* wurtzite ZnO (space group P63mc), S on O's site next to a vacancy of O, charge 0, atom: O with 4 Zn at 1.96 to 1.97 Å, 3.3 Å from the defect: r2SCAN ΔSCF (remark: such values missed their lab check) O 1s binding energy shift with respect to the pristine bulk -0.05 eV, initial-state contribution to the O 1s core-level shift relative to the perfect crystal -0.06 eV, final-state term of the O 1s CLS (referenced to the defect-free bulk) 0.01 eV